Simulation summary

formula  space group  functional  ΔH_f [eV/atom]
Cs2TlAgBr6  Fm-3m  BEEF-vdW  -1.08